[PBEsol] bare Ir(111), band of the bend of CH bonded to two C and Pt (mixed with the bend of CH bonded to two C and Ir; the 4th highest in wavenumber of 4 such; one mode per cell) at the reacting site after the step Pt(MeCp)Me3 → Pt(MeCp)Me2* + Me*, 1.0 nm² cell (remark: not checked against measurements; other bonds also changed, which the equation doesn't show; the product may have lower forms): infrared intensity (per cell, field normal to the surface) = 1.0 km/mol
[rev-vdW-DF2] α-cristobalite SiO2(101) surface with 4.9 single silanol groups per nm², band of the O-H stretch of hydrogen-bonded OH bonded to Ge (one mode per cell) at the reacting site after the step Ge-O-H* + HfCl4 → Ge-O-HfCl3* + HCl (earlier: GeCl4 binds at O-H and loses Cl as HCl, then H2O replaces the grafted group's Cl with OH, releasing HCl (three times)), cell area 1.6 nm² (remark: not checked against measurements; the product may have lower forms): infrared intensity (per cell, field normal to the surface) = 10 km/mol
[rev-vdW-DF2] hydroxylated α-Al2O3(0001) with a bridging OH density of 15.3 nm⁻², band of the wag of CH2 bonded to two C (mixed with the bend of CH bonded to two C and Ru; C-C stretch of CH bonded to two C and Ru; one mode per cell) at the reacting site after the step O-H* + Ru(EtCp)2 → O-Ru(EtCp)* + EtCpH, cell area 1.4 nm² (remark: not checked against measurements; the product may have lower forms): infrared intensity (per cell, field normal to the surface) = 3.4 km/mol
[rev-vdW-DF2] Si0.5Ge0.5(100) with every dimer's Si capped by OH and its Ge by H, the OH groups on alternate sides of the row, band of the bend of GeH bonded to Ge and two Si (2 modes per cell) at the reacting site after the step O-H* + SiMe3(NMe2) → O-SiMe3* + HNMe2, cell area 1.2 nm² (remark: not checked against measurements; one random arrangement of the alloy; the product may have lower forms): infrared intensity (per cell, field normal to the surface) = 0.5 km/mol